Relaxed structures from a DFT study of Al on Si's site near the interface of SiO2 on the polar faces of Al0.25Ga0.75N

They can include metastable forms and reference structures, such as a clean host or a free molecule. Learned potentials proposed many of the starting structures, and made any amorphous part.

A periodic cell (Al21Ga59H6N75O73Si32, net moment 1 μB), relaxed in r2SCAN:
266
Lattice="11.4786 0 0 -0.4415 11.4701 0 0.8757 -0.6175 24.9292" pbc="T T T"
N 8.515 7.167 0.471
N 2.314 8.832 0.459
N 4.646 11.056 0.593
N 9.424 4.149 0.686
N 3.311 5.708 0.732
N 0.181 6.438 0.719
N 5.436 7.925 0.691
N 6.256 4.887 0.754
N 7.807 10.323 0.844
N 1.899 0.407 0.878
N 10.395 1.124 0.933
N 7.244 1.896 0.872
N 1.052 3.385 0.862
N 10.772 9.558 0.854
N 4.148 2.687 0.961
Ga 10.31 7.705 1.24
Ga 4.113 9.294 1.231
Ga 3.765 0.838 1.327
Ga 8.05 5.401 1.254
Ga 1.939 7.024 1.287
Ga 7.24 8.508 1.304
Al 1.069 10.058 1.3
Ga 6.812 0.078 1.363
Ga 9.033 2.385 1.413
Ga 2.804 3.966 1.445
Ga 11.173 4.691 1.355
Al 5.036 6.167 1.389
Al 0.613 1.647 1.474
Ga 5.927 3.161 1.508
Al 9.505 10.848 1.451
N 8.054 5.441 3.244
N 10.295 7.714 3.221
N 4.125 9.22 3.23
N 1.121 9.976 3.213
N 6.793 0.081 3.31
N 3.744 0.846 3.299
N 0.648 1.636 3.335
N 11.191 4.683 3.298
N 5.024 6.212 3.288
N 1.994 7.008 3.27
N 7.178 8.477 3.255
N 9.467 10.788 3.321
N 8.995 2.398 3.355
N 5.927 3.198 3.419
N 2.827 3.992 3.376
Ga 1.968 0.318 3.901
Ga 10.345 1.118 3.945
Ga 9.411 4.203 3.935
Al 6.337 4.969 3.929
Al 3.28 5.744 3.929
Ga 0.186 6.476 3.892
Ga 8.534 7.215 3.897
Al 5.442 7.983 3.877
Al 2.402 8.756 3.901
Ga 10.804 9.494 3.882
Ga 7.681 10.266 3.922
Ga 4.591 11.013 3.936
Ga 7.229 1.868 3.977
Ga 4.141 2.645 3.962
Ga 1.051 3.427 3.966
N 1.955 0.324 5.846
N 6.341 4.963 5.823
N 3.249 5.754 5.832
N 8.543 7.235 5.849
N 5.43 8.021 5.79
N 2.425 8.735 5.825
N 10.801 9.504 5.83
N 10.341 1.106 5.876
N 7.211 1.832 5.91
N 4.131 2.64 5.9
N 1.016 3.433 5.895
N 9.465 4.206 5.881
N 0.215 6.445 5.867
N 7.642 10.302 5.875
N 4.615 10.998 5.9
Al 6.784 0.08 6.491
Ga 3.715 0.831 6.503
Ga 0.638 1.61 6.496
Ga 9.001 2.388 6.469
Ga 5.915 3.177 6.504
Ga 2.802 3.954 6.476
Al 11.207 4.69 6.467
Ga 8.096 5.451 6.521
Ga 5.03 6.239 6.52
Al 1.954 6.99 6.455
Ga 10.324 7.73 6.467
Ga 7.196 8.499 6.498
Al 4.156 9.246 6.48
Ga 1.083 10.016 6.498
Ga 9.45 10.773 6.455
N 6.78 0.101 8.381
N 0.673 1.56 8.441
N 8.997 2.371 8.388
N 2.832 3.915 8.411
N 11.211 4.662 8.351
N 1.964 6.986 8.364
N 10.296 7.747 8.41
N 4.194 9.221 8.398
N 9.454 10.76 8.387
N 3.683 0.873 8.455
N 5.881 3.212 8.458
N 8.048 5.42 8.471
N 5.08 6.233 8.512
N 7.159 8.47 8.455
N 1.09 10.07 8.476
Ga 10.33 1.088 8.992
Ga 7.225 1.894 9.039
Al 4.132 2.661 8.964
Ga 9.44 4.154 9.018
Ga 0.157 6.461 8.959
Ga 2.421 8.767 9.038
Ga 7.672 10.273 9.002
Ga 4.585 11.037 9.05
Al 1.976 0.35 9.095
Ga 1.055 3.378 9.051
Ga 3.288 5.685 9.06
Ga 8.53 7.216 9.092
Ga 10.773 9.516 9.078
Al 6.333 4.934 9.15
Al 5.453 7.996 9.16
N 4.097 2.701 10.799
N 10.318 1.104 10.898
N 9.462 4.089 10.926
N 0.204 6.481 10.879
N 7.696 10.275 10.915
N 7.273 1.903 10.993
N 1.017 3.291 10.995
N 3.22 5.718 11.039
N 8.534 7.192 11.029
N 2.421 8.724 11.041
N 4.573 11.025 11.009
N 1.998 0.355 11.06
N 6.319 4.907 11.122
N 5.402 8.053 11.125
N 10.776 9.545 11.063
Al 1.909 6.963 11.286
Ga 6.814 0.101 11.549
Ga 11.229 4.663 11.505
Ga 9.415 10.818 11.547
Ga 3.834 0.972 11.556
Al 0.566 1.531 11.591
Al 9.035 2.362 11.558
Ga 5.828 3.055 11.605
Ga 1.079 10.017 11.606
Ga 2.773 3.877 11.667
Ga 8.171 5.372 11.659
Ga 7.254 8.511 11.667
Ga 4.989 6.217 11.802
Ga 10.319 7.694 11.758
Al 4.109 9.343 11.767
O 5.07 1.912 13.045
O 11.708 0.985 13.219
H 2.832 3.763 13.185
O 11.431 5.138 13.246
O 6.922 -0.185 13.31
O 9.275 2.122 13.258
O 8.718 5.162 13.369
O 7.615 8.837 13.432
O 1.113 9.375 13.533
O 3.628 9.709 13.462
O 4.88 6.162 13.636
O 9.103 11.008 13.699
Si 10.266 1.071 13.955
H 0.283 9.403 14.037
Si 7.513 10.319 14.054
Si 10.118 5.222 14.158
Si 2.535 9.063 14.452
O 6.293 3.535 14.629
O 2.854 7.5 14.591
Si 5.228 2.257 14.653
Si 3.963 6.335 14.943
O 10.091 6.589 15.073
O 3.721 2.599 15.173
O 10.223 4.036 15.242
O 2.969 5.09 15.241
O 10.547 1.438 15.504
O 5.812 1.148 15.623
O 7.051 10.323 15.584
O 1.144 3.101 15.74
O 7.676 5.719 15.758
Si 2.679 3.624 15.85
Si 7.047 4.2 15.911
O 2.094 9.57 15.919
Si 11.039 2.912 16.026
Si 8.925 6.72 16.173
Al 6.196 -0.335 16.346
O 4.847 6.672 16.31
O 8.71 8.327 16.417
O 11.07 9.583 16.491
O 8.079 3.148 16.587
O 5.853 4.373 17.003
Si 1.073 9.375 17.177
Si 9.602 9.434 17.195
O 4.404 10.473 17.229
O 2.94 3.721 17.425
O 8.854 10.867 17.411
O 10.522 3.029 17.576
Si 5.485 5.834 17.588
O 9.389 6.188 17.636
O 1.145 7.912 17.909
Si 8.933 3.026 17.965
O 6.834 -0.258 18.335
O 1.371 10.532 18.282
O 6.835 6.358 18.387
Si 8.433 0.037 18.638
O 8.608 1.623 18.703
O 4.341 5.623 18.703
O 9.951 8.993 18.719
Si 4.74 10.911 18.733
Si 3.102 4.576 18.763
Si 8.338 5.826 18.818
O 8.448 4.207 18.976
O 1.792 5.503 19.022
O 4.569 0.885 19.159
Si 1.382 7.048 19.29
Si 1.616 -0.385 19.807
O 3.405 3.409 19.832
O 4.436 9.733 19.813
O 2.131 1.137 19.991
O 2.619 7.768 20.044
O 8.484 10.775 19.999
Si 3.609 1.832 20.101
Si 9.853 9.897 20.071
O 8.85 6.531 20.174
O 11.529 6.969 20.234
O 11.09 10.937 20.202
Si 3.246 9.086 20.737
O 2.066 10.197 20.821
Si 10.106 7.171 20.979
O 9.867 8.766 21.208
O 4.351 1.88 21.528
O 5.846 -0.255 22.07
O 3.655 8.671 22.255
O 10.05 6.486 22.475
Si 5.28 1.143 22.602
O 5.366 4.179 23.24
O 1.575 7.308 23.247
O 6.159 8.633 23.163
O 11.47 4.323 23.275
O 6.469 1.93 23.381
O 10.251 1.922 23.37
O 8.794 4.095 23.383
O 2.77 4.686 23.353
O 7.404 6.253 23.393
O 1.585 0.874 23.5
O 4.686 6.603 23.546
Ga 6.046 10.372 23.532
O 8.235 -0.565 23.555
O 8.752 8.332 23.573
Si 2.716 8.374 23.571
O 10.368 10.346 23.603
O 4.172 0.609 23.739
Ga 7.035 3.713 23.739
Ga 1.217 5.57 23.697
Si 8.963 6.744 23.656
O 2.014 9.854 23.686
Si 10.23 3.464 23.797
Si 6.157 7.232 23.845
Ga 11.316 0.588 23.885
Si 4.22 5.065 23.86
Si 2.744 -0.067 24.049
Si 8.896 9.859 24.001
H 8.079 1.25 24.776
H 1.961 2.756 24.765
H 11.596 9.036 24.762
H 5.113 2.112 24.877

A periodic cell (Al21Ga59H6N75O73Si32, charge +1), relaxed in r2SCAN:
266
Lattice="11.4786 0 0 -0.4415 11.4701 0 0.8757 -0.6175 24.9292" pbc="T T T"
N 8.514 7.162 0.474
N 2.314 8.828 0.466
N 4.645 11.052 0.598
N 9.424 4.145 0.696
N 3.31 5.705 0.739
N 0.18 6.434 0.727
N 5.435 7.921 0.696
N 6.256 4.883 0.762
N 1.899 0.402 0.886
N 10.393 1.12 0.942
N 7.244 1.892 0.88
N 1.051 3.382 0.869
N 10.771 9.552 0.863
N 7.806 10.318 0.853
N 4.147 2.683 0.968
Ga 10.308 7.7 1.24
Ga 4.112 9.29 1.229
Ga 3.764 0.833 1.325
Ga 8.049 5.397 1.254
Ga 1.939 7.021 1.288
Ga 7.239 8.502 1.302
Al 1.069 10.054 1.301
Ga 6.811 0.073 1.363
Ga 9.033 2.38 1.415
Ga 2.803 3.963 1.446
Ga 11.173 4.688 1.358
Al 5.035 6.163 1.39
Al 0.613 1.643 1.476
Ga 5.926 3.157 1.51
Al 9.505 10.843 1.454
N 10.294 7.709 3.231
N 4.123 9.216 3.236
N 1.119 9.972 3.221
N 6.791 0.076 3.316
N 3.743 0.841 3.304
N 0.647 1.631 3.341
N 11.191 4.679 3.308
N 8.053 5.437 3.252
N 5.022 6.208 3.294
N 1.992 7.003 3.28
N 7.178 8.471 3.262
N 9.466 10.783 3.33
N 8.994 2.393 3.362
N 5.926 3.192 3.425
N 2.827 3.986 3.382
Ga 1.968 0.313 3.898
Ga 10.345 1.114 3.942
Ga 9.41 4.197 3.932
Al 6.335 4.963 3.926
Al 3.28 5.737 3.927
Ga 0.186 6.471 3.891
Ga 8.532 7.209 3.897
Al 5.44 7.978 3.874
Al 2.402 8.752 3.899
Ga 10.804 9.489 3.881
Ga 7.679 10.261 3.918
Ga 4.59 11.008 3.933
Ga 7.228 1.862 3.975
Ga 4.139 2.639 3.96
Ga 1.052 3.421 3.964
N 6.337 4.956 5.827
N 3.248 5.746 5.837
N 5.426 8.015 5.794
N 2.423 8.731 5.833
N 10.799 9.497 5.844
N 1.954 0.319 5.852
N 10.341 1.101 5.882
N 7.209 1.827 5.915
N 4.129 2.633 5.905
N 1.016 3.425 5.901
N 9.463 4.198 5.887
N 0.213 6.44 5.884
N 8.541 7.229 5.863
N 7.64 10.297 5.88
N 4.613 10.993 5.906
Al 1.959 6.985 6.447
Ga 9.445 10.772 6.446
Al 6.78 0.075 6.488
Ga 3.714 0.825 6.5
Ga 0.638 1.604 6.494
Ga 8.997 2.38 6.465
Ga 5.912 3.169 6.5
Ga 2.801 3.945 6.474
Al 11.206 4.678 6.46
Ga 8.091 5.438 6.508
Ga 5.029 6.232 6.514
Ga 10.321 7.725 6.463
Ga 7.189 8.496 6.486
Al 4.154 9.243 6.478
Ga 1.085 10.013 6.489
N 6.779 0.092 8.384
N 0.672 1.553 8.449
N 8.995 2.364 8.392
N 2.83 3.906 8.416
N 11.212 4.651 8.354
N 1.972 6.98 8.366
N 10.293 7.742 8.443
N 4.189 9.215 8.403
N 9.45 10.759 8.39
N 3.681 0.865 8.459
N 5.877 3.201 8.461
N 8.04 5.406 8.471
N 5.08 6.226 8.517
N 7.148 8.466 8.457
N 1.089 10.067 8.486
Ga 0.183 6.44 8.905
Ga 10.329 1.087 8.991
Ga 7.221 1.887 9.037
Al 4.13 2.651 8.966
Ga 9.438 4.144 9.012
Ga 8.491 7.199 9.043
Ga 2.421 8.763 9.04
Ga 10.779 9.541 9.039
Ga 7.667 10.27 8.999
Ga 4.582 11.033 9.048
Al 1.98 0.349 9.099
Ga 1.059 3.367 9.052
Al 6.323 4.92 9.147
Ga 3.294 5.671 9.058
Al 5.444 7.99 9.159
N 4.094 2.692 10.805
N 10.321 1.085 10.902
N 9.463 4.082 10.925
N 0.217 6.487 10.86
N 7.698 10.263 10.912
N 7.274 1.893 10.995
N 1.012 3.291 11.008
N 3.218 5.706 11.041
N 8.526 7.175 11.029
N 4.57 11.017 11.009
N 1.994 0.345 11.069
N 6.317 4.899 11.122
N 5.406 8.045 11.133
N 2.419 8.719 11.052
N 10.771 9.524 11.106
Al 1.932 6.96 11.295
Ga 10.309 7.688 11.314
Ga 6.808 0.093 11.546
Ga 11.22 4.644 11.516
Ga 3.839 0.965 11.57
Al 0.565 1.522 11.598
Al 9.036 2.348 11.554
Ga 5.826 3.042 11.614
Ga 1.097 10.017 11.637
Ga 9.393 10.822 11.58
Ga 2.777 3.865 11.678
Ga 8.155 5.333 11.667
Ga 7.24 8.52 11.68
Ga 4.988 6.207 11.812
Al 4.112 9.342 11.777
O 5.081 1.899 13.048
O 11.708 0.97 13.224
H 2.825 3.756 13.196
O 11.396 5.289 13.203
O 6.909 -0.249 13.296
O 9.285 2.13 13.253
O 8.709 5.161 13.369
O 7.693 8.822 13.426
O 1.081 9.355 13.548
O 3.608 9.708 13.459
O 4.885 6.166 13.639
O 9.101 11.017 13.697
Si 10.268 1.081 13.964
H 0.315 9.557 14.112
Si 7.519 10.297 14.063
Si 10.107 5.258 14.159
Si 2.53 9.053 14.46
O 6.297 3.546 14.616
O 2.844 7.489 14.573
Si 5.247 2.256 14.661
Si 3.96 6.331 14.945
O 10.059 6.637 15.044
O 3.741 2.59 15.183
O 10.284 4.059 15.205
O 2.975 5.078 15.228
O 10.546 1.457 15.506
O 5.856 1.149 15.614
O 7.044 10.303 15.582
O 1.167 3.084 15.739
O 7.664 5.751 15.735
Si 2.697 3.616 15.86
Si 7.047 4.226 15.897
O 2.091 9.569 15.919
Si 11.06 2.928 16.026
Si 8.904 6.753 16.167
O 4.835 6.68 16.309
Al 6.211 -0.331 16.366
O 8.704 8.357 16.418
O 11.073 9.597 16.483
O 8.103 3.192 16.56
O 5.854 4.388 16.989
Si 1.071 9.38 17.186
Si 9.606 9.457 17.196
O 4.401 10.491 17.231
O 2.95 3.733 17.431
O 8.857 10.89 17.398
O 10.529 3.063 17.564
Si 5.483 5.845 17.589
O 9.383 6.202 17.615
O 1.141 7.915 17.905
Si 8.938 3.053 17.95
O 6.839 -0.247 18.322
O 1.369 10.537 18.286
O 6.837 6.375 18.372
Si 8.438 0.059 18.629
O 8.606 1.646 18.675
O 4.347 5.631 18.707
O 9.958 9.017 18.717
Si 4.739 10.923 18.738
Si 3.106 4.586 18.774
Si 8.339 5.844 18.809
O 8.449 4.226 18.965
O 1.795 5.512 19.026
O 4.578 0.899 19.167
Si 1.382 7.058 19.294
Si 1.62 -0.374 19.813
O 3.41 3.419 19.841
O 4.441 9.743 19.815
O 2.135 1.148 19.988
O 2.62 7.783 20.04
O 8.489 10.802 19.99
Si 3.612 1.841 20.11
Si 9.854 9.916 20.075
O 8.852 6.551 20.16
O 11.528 6.985 20.235
O 11.095 10.949 20.211
Si 3.249 9.096 20.74
O 2.073 10.211 20.827
Si 10.104 7.184 20.978
O 9.858 8.78 21.207
O 4.347 1.883 21.54
O 5.848 -0.251 22.071
O 3.654 8.674 22.258
O 10.044 6.489 22.469
Si 5.279 1.143 22.609
O 5.367 4.179 23.247
O 6.156 8.631 23.168
O 11.467 4.323 23.284
O 1.576 7.303 23.252
O 6.466 1.928 23.394
O 10.246 1.918 23.382
O 8.795 4.099 23.395
O 2.768 4.678 23.363
O 7.401 6.249 23.397
O 1.584 0.871 23.51
Ga 6.047 10.37 23.53
O 8.235 -0.567 23.566
O 4.681 6.602 23.553
O 8.749 8.327 23.581
Si 2.717 8.37 23.572
O 10.369 10.339 23.617
O 4.172 0.601 23.747
Ga 7.035 3.711 23.742
Ga 1.217 5.566 23.7
Si 8.961 6.738 23.654
O 2.01 9.848 23.698
Si 10.229 3.462 23.804
Si 6.155 7.229 23.847
Ga 11.314 0.584 23.889
Si 4.218 5.063 23.864
Si 8.895 9.854 24.007
Si 2.743 -0.073 24.054
H 8.079 1.247 24.783
H 1.959 2.753 24.773
H 11.594 9.031 24.771
H 5.115 2.109 24.883

A periodic cell (Al21Ga59H6N75O73Si32, charge -1), relaxed in r2SCAN:
266
Lattice="11.4786 0 0 -0.4415 11.4701 0 0.8757 -0.6175 24.9292" pbc="T T T"
N 8.496 7.178 0.468
N 2.279 8.839 0.467
N 4.627 11.058 0.58
N 9.398 4.154 0.68
N 6.239 4.898 0.748
N 3.293 5.718 0.72
N 0.154 6.438 0.714
N 5.421 7.937 0.679
N 7.785 10.328 0.829
N 1.867 0.408 0.894
N 10.371 1.132 0.926
N 7.223 1.903 0.865
N 1.03 3.392 0.853
N 10.744 9.562 0.854
N 4.129 2.7 0.961
Ga 8.031 5.412 1.25
Ga 10.287 7.71 1.235
Ga 4.092 9.301 1.218
Ga 6.791 0.081 1.349
Ga 3.745 0.845 1.304
Ga 11.147 4.694 1.347
Ga 1.914 7.026 1.278
Ga 7.222 8.517 1.297
Al 1.037 10.064 1.31
Ga 9.009 2.39 1.408
Ga 2.783 3.976 1.431
Al 5.018 6.179 1.377
Al 9.479 10.856 1.441
Al 0.586 1.657 1.471
Ga 5.911 3.17 1.502
N 8.036 5.452 3.237
N 10.271 7.723 3.212
N 7.162 8.486 3.247
N 4.107 9.227 3.218
N 1.097 9.983 3.213
N 6.777 0.088 3.296
N 3.73 0.854 3.279
N 0.624 1.647 3.328
N 8.974 2.405 3.347
N 11.167 4.69 3.287
N 5.01 6.221 3.275
N 1.972 7.014 3.256
N 9.443 10.798 3.31
N 5.916 3.207 3.41
N 2.809 4 3.36
Ga 1.953 0.332 3.88
Ga 10.322 1.124 3.94
Ga 4.128 2.653 3.944
Ga 9.389 4.209 3.93
Al 6.323 4.976 3.924
Al 3.265 5.751 3.909
Ga 0.161 6.484 3.876
Ga 8.513 7.224 3.897
Al 5.428 7.991 3.867
Al 2.383 8.762 3.886
Ga 10.776 9.503 3.875
Ga 7.661 10.274 3.922
Ga 4.578 11.023 3.921
Ga 7.212 1.871 3.975
Ga 1.032 3.439 3.951
N 1.946 0.343 5.817
N 6.333 4.969 5.816
N 3.238 5.762 5.803
N 0.187 6.456 5.842
N 8.523 7.247 5.846
N 5.423 8.029 5.776
N 2.409 8.741 5.804
N 10.774 9.515 5.817
N 10.321 1.112 5.867
N 7.198 1.832 5.906
N 4.127 2.65 5.877
N 1.001 3.45 5.875
N 9.442 4.212 5.872
N 7.627 10.308 5.871
N 4.61 11.009 5.883
Ga 2.796 3.961 6.447
Al 11.184 4.702 6.449
Al 1.93 6.985 6.418
Al 6.778 0.082 6.504
Ga 3.709 0.843 6.48
Ga 0.622 1.623 6.471
Ga 8.984 2.394 6.476
Ga 5.91 3.181 6.503
Ga 8.084 5.464 6.529
Ga 5.019 6.245 6.502
Ga 10.302 7.743 6.465
Ga 7.182 8.512 6.513
Al 4.146 9.257 6.452
Ga 1.06 10.036 6.456
Ga 9.428 10.783 6.467
N 11.184 4.678 8.323
N 1.932 6.963 8.312
N 6.785 0.094 8.397
N 3.689 0.889 8.424
N 0.667 1.583 8.4
N 8.985 2.375 8.389
N 2.839 3.922 8.371
N 10.273 7.766 8.404
N 4.181 9.232 8.356
N 1.074 10.1 8.413
N 9.435 10.769 8.394
N 5.888 3.212 8.455
N 8.044 5.442 8.477
N 5.073 6.236 8.484
N 7.14 8.484 8.473
Ga 0.121 6.468 8.946
Ga 2.384 8.76 8.912
Al 1.974 0.379 9.04
Ga 10.331 1.097 9.003
Al 4.133 2.674 8.952
Ga 1.051 3.409 8.997
Ga 9.427 4.156 9.029
Ga 3.282 5.689 9.026
Ga 4.578 11.046 9.038
Ga 7.225 1.886 9.071
Al 6.331 4.94 9.144
Ga 8.513 7.24 9.127
Al 5.42 8 9.14
Ga 10.774 9.538 9.072
Ga 7.676 10.274 9.079
N 4.104 2.724 10.785
N 10.359 1.121 10.884
N 1.035 3.364 10.909
N 9.447 4.089 10.932
N 0.155 6.494 10.867
N 2.355 8.693 10.852
N 2.01 0.401 10.984
N 7.276 1.873 11.031
N 3.21 5.734 10.997
N 10.832 9.557 11.026
N 7.723 10.257 11.006
N 4.552 11.024 10.998
N 6.327 4.915 11.099
N 8.521 7.241 11.073
N 5.314 8.055 11.09
Al 1.878 6.956 11.195
Ga 3.832 0.997 11.545
Al 0.605 1.625 11.527
Ga 11.217 4.666 11.507
Ga 1.151 10.064 11.485
Ga 6.822 0.067 11.618
Al 9.064 2.341 11.594
Ga 5.836 3.061 11.608
Ga 2.765 3.905 11.642
Al 3.951 9.341 11.625
Ga 8.174 5.389 11.673
Ga 10.335 7.755 11.735
Ga 7.166 8.512 11.716
Ga 9.483 10.836 11.674
Ga 4.976 6.204 11.792
O 5.059 1.92 13.033
O 2.817 9.774 13.102
O 0.453 1.476 13.222
H 2.797 3.837 13.158
O 11.421 5.104 13.248
O 9.327 2.084 13.272
H 10.495 7.862 13.254
O 6.759 -0.317 13.362
O 8.721 5.204 13.378
O 6.87 8.557 13.544
O 9.667 11.039 13.486
O 4.939 5.922 13.609
Si 10.483 1.107 13.885
Si 10.119 5.176 14.18
Si 6.386 9.875 14.303
O 3.24 7.622 14.511
Si 3.124 9.217 14.628
Si 5.169 2.266 14.654
O 6.342 3.439 14.687
Si 4.109 6.304 14.936
O 4.635 9.809 14.874
O 3.678 2.758 15.068
O 10.141 6.501 15.148
O 10.171 3.959 15.228
O 2.948 5.235 15.316
O 10.687 1.402 15.48
O 5.532 1.093 15.646
O 1.139 3.243 15.791
O 7.748 5.602 15.836
O 2.079 9.555 15.82
O 6.802 10.262 15.787
Si 2.671 3.73 15.855
Si 11.055 2.888 16.023
Si 7.099 4.087 15.976
Si 8.977 6.641 16.239
Al 5.252 10.966 16.213
O 5.02 6.605 16.292
O 8.717 8.242 16.457
O 11.059 9.562 16.531
O 8.097 3.016 16.656
O 5.907 4.29 17.067
Si 1.088 9.377 17.124
Si 9.59 9.385 17.22
O 3.037 3.714 17.416
O 4.293 10.519 17.547
O 8.793 10.776 17.487
O 10.553 2.979 17.582
Si 5.58 5.776 17.61
O 9.467 6.129 17.701
O 1.212 7.928 17.903
Si 8.981 2.927 18.016
O 1.404 10.541 18.227
O 6.913 6.286 18.436
O 4.4 5.627 18.7
O 9.97 8.922 18.744
O 6.871 -0.334 18.76
Si 8.446 -0.042 18.759
O 8.688 1.546 18.788
Si 3.161 4.577 18.752
Si 8.412 5.75 18.868
O 8.511 4.133 19.017
O 1.848 5.506 18.975
Si 4.838 10.928 18.988
Si 1.426 7.042 19.271
O 4.658 0.911 19.397
Si 1.668 -0.391 19.754
O 3.427 3.431 19.855
O 2.145 1.144 19.971
O 4.515 9.687 19.999
O 2.638 7.743 20.087
Si 9.938 9.843 20.086
O 8.596 10.733 20.109
Si 3.601 1.86 20.184
O 8.907 6.464 20.231
O 11.582 6.898 20.228
O 11.159 10.899 20.178
Si 3.254 9.063 20.786
O 2.099 10.2 20.797
Si 10.175 7.126 20.994
O 9.992 8.72 21.236
O 4.213 1.947 21.68
O 5.82 -0.193 22.074
O 3.613 8.671 22.326
O 10.091 6.47 22.515
Si 5.227 1.175 22.647
O 6.159 8.646 23.143
O 5.356 4.206 23.222
O 11.472 4.285 23.277
O 2.754 4.718 23.341
O 1.509 7.319 23.274
O 10.213 1.915 23.372
O 6.422 1.952 23.429
O 8.777 4.095 23.373
O 7.404 6.265 23.386
O 1.572 0.895 23.512
O 4.685 6.617 23.545
O 8.75 8.341 23.55
Ga 6.022 10.385 23.504
O 8.212 -0.555 23.552
Si 8.966 6.755 23.649
Si 2.649 8.384 23.604
O 10.35 10.356 23.602
Ga 7.017 3.734 23.737
Ga 1.184 5.57 23.689
O 1.936 9.86 23.708
O 4.162 0.562 23.794
Si 10.207 3.459 23.793
Si 4.207 5.085 23.846
Si 6.154 7.247 23.83
Ga 11.297 0.595 23.875
Si 8.876 9.867 23.985
Si 2.708 -0.07 24.067
H 8.059 1.259 24.769
H 1.934 2.757 24.757
H 11.572 9.042 24.763
H 5.117 2.135 24.879
